DFT results

| Formula | System | Theory | Remark | Result |
|---|---|---|---|---|
| reaction TiI* → Ti* + I* on Si/Ti-terminated C54-TiSi2(131) (axes a < b < c) | - | optB88-vdW//rev-vdW-DF2 | the same calculation in rev-vdW-DF2 missed its lab check | activation barrier from the adsorbed reactant 0.68 eV |
| CF2 on θ-TaN(0001) carrying a complete NH overlayer in the lattice sites of the next N layer | not dissociated, surface concentration 1.12E14 cm-2 | r2SCAN+rVV10 | not checked against measurements; an idealized termination; at best metastable, as a reacted form is lower in r2SCAN+rVV10; a bond of the surface opens | adsorption energy (negative if bound) -2.06 eV |
| a Si dangling bond (backed by three N) near the interface of Si3N4 on the polar faces of GaN | 5.1 Å into the amorphous Si3N4 from interface 2, the N face, (000-1), of GaN against Si3N4, total charge 0, reaction: Si-H + HF → Si-F + H2 | RPBE | one path at one site in one model; not checked against measurements | forward barrier 1.58 eV; reverse barrier 0.57 eV; reaction energy (final less initial state) 1.00 eV |
| the gas-phase dissociative electron attachment e⁻ + AlCl2(NHMe) → AlCl2 + NHMe⁻ | - | CCSD(T)//ωB97X-D3(BJ) | not checked against measurements | thermochemical threshold energy at 0 K 3.89 eV |